Calculations on Rb2KTlBr4 [P2/m] with r2SCAN+rVV10 yield a calculated largest Eg near the Fermi energy of 4.088 eV and a calculated energy gap between occupied and unoccupied states of 4.088 eV.

Calculations on the (11-20) surface of Sr6Pt2Au [P-31m] (14.8 Å film) with HSE06 yield a WF of 2.6 eV.

Calculations on F substituting for Cl in RbRuCl6 [R-3m] (1 in 24) with optB88-vdW yield a M_tot per cell of 0.000 μB and a maximum local spin moment of 1.817 μB.

With PBEsol+SOC, we obtain for the (1 0 0) face of SrPt2CuGa [I-4m2] (film 6.3 angstroms in thickness) a surface energy γ of 1.2 J/m2.

With PBEsol, we obtain for the (10-10) face of Nb2IrAl3 [P63/mmc] (film 8.9 angstroms in thickness) a surface energy γ of 2.0 J/m2.

Calculations on a neutral Co vacancy in Hf2FeIr2CoGa2 [P-4m2] (pure-element reservoirs, 32-atom supercell) with r²SCAN (remark: doubtful: the run may have ended in a false, metastable or unconverged electronic or spin state) yield a defect formation energy of 0.6 eV.

With r²SCAN, we obtain for a neutral O interstitial in KH4MnO2Cl3 [P-1] (44-atom cell) a largest atomic shift in the host crystal of 0.595 angstrom.

Calculations on La2Ag2O5 [C2/m] with SevenNet-0 (machine-learned potential) yield a bulk elastic modulus of 78 GPa.

Calculations on Tl4ZrTe4 [C2/m] with r²SCAN yield a cell length a of 15.06 angstrom, a unit-cell parameter b of 4.363 angstrom and a lattice parameter c of 11.22 angstrom.

With r2SCAN+rVV10+SOC, we obtain for YAuSi [P-62m] (remark: doubtful: it includes the strain energy of another functional's geometry) a ΔEf of -0.9 eV per atom.

Calculations on CaGdLi2Pb2 [C2/m] with PBEsol yield an electronic density of states near the Fermi level (within about 0.4 eV) of 0.538 states/eV per atom, a spin polarization near the Fermi level of -23.30 % and a maximum local spin moment of 7.019 μB.

Calculations on W at the Si position in davemaoite (CaSiO3) [Pm-3m] (sublattice concentration 1/8) with r²SCAN yield a M_tot per cell of 2 μB.

With MACE-MPA-0 (machine-learned potential), we obtain for Y3AuZn2Al2Ga [Amm2] a bulk elastic modulus of 79 GPa.

With r2SCAN+rVV10, we obtain for the (1 0 1) face of SrNi2Ge2 [I4/mmm] (film 7.6 angstroms in thickness) a surface energy γ of 1.2 J/m2.

With BEEF-vdW, we obtain for Zr3InCN [P-3m1] an electronic density of states near the Fermi level (within about 0.4 eV) of 0.384 states/eV per atom.

With LDA, we obtain for a neutral Mo interstitial in MoI3 [Pmmn] (32-atom cell) a M_tot per cell of 0.000 μB and a maximum local spin moment of 2.332 μB.

Calculations on a neutral Al-on-Au antisite in Sr2AuAl [R3m] (pure-element reservoirs, 52-atom supercell) with PBEsol yield a defect formation energy of 1.3 eV.

With PBEsol, we obtain for ZnPb3Si2 [Pn-3m] (remark: doubtful: the cell and its end members may not have kept one structure) a formation energy referenced to the Fm-3m phases of Zn2Si and Pb2Si of 135.8 meV atom⁻¹.

With TPSS, we obtain for a neutral Na-on-Pd antisite in a sheet of Na2PdCl6 (pure-element reservoirs, 36-atom supercell) (remark: doubtful: it includes the strain energy of another functional's geometry) a defect formation energy of 2.4 eV.

Calculations on As at the Se position in CdHg3SeTe3 [R3m] (sublattice concentration 1/4) with HSE06 (remark: doubtful: it includes the strain energy of another functional's geometry) yield a ΔE_sub of 1.4 eV.

Calculations on the (1 1 0) face of WFe2Al [P4/mmm] (film 4.0 angstroms in thickness) with HSE06 yield a WF of 4.5 eV.

Calculations on Os2O2Br3Cl [C2] with r2SCAN+D3(BJ) yield a ΔEf of -0.7 eV per atom.

Calculations on Pt11Al5 [P2/m] with MS0 yield an electronic density of states near the Fermi level (within about 0.4 eV) of 0.326 states/eV per atom.

Calculations on Sr2CaAs2O8 [R-3m] with LDA yield a calculated band gap of 4.1 eV.

Calculations on the (1 1 0) face of Ge2C [I41/amd] (film 11.0 angstroms in thickness) with rMS-RPBEl yield a WF of 5.0 eV.

Calculations on the (001) surface of Y2SiSe [I41/amd] (8.6 Å film) with r²SCAN yield a surface energy γ of 0.8 J/m2.

With MACE-MPA-0 (machine-learned potential), we obtain for CoGa2 [Fddd] a bulk elastic modulus of 108 GPa.

With r2SCAN+rVV10, we obtain for a free-standing 2D crystal of PdSeICl [P-1] (2-layer stack) (remark: doubtful: the cells may differ in a second way, such as a distortion that only some of them made, so their differences needn't come from the stated change) an EA of 4.8 eV.

Calculations on ZrPdTe4 [P-3m1] with OFR2 yield an electronic density of states near the Fermi level (within about 0.4 eV) of 0.408 states/eV per atom.

Calculations on Ca2LaYIr2Zn2 [C2] with HSE06 yield a ΔEf of -0.5 eV per atom.

Calculations on a neutral Ni-on-Sb antisite in Zr3Ti3NiSb2 [P31m] (27-atom cell, from the pure elements) with HSE06 (remark: doubtful: it includes the strain energy of another functional's geometry) yield a defect formation energy of 2.5 eV.

Calculations on a neutral Bi vacancy in BiSBr [P21/m] (24-atom host supercell) with r2SCAN+D4 yield a calculated largest Eg near the Fermi energy of 0.838 eV and a calculated energy gap between occupied and unoccupied states of 0.518 eV. In experiments on undoped BiSBr (SbSI type, Pnma), the band gap is 1.88 eV.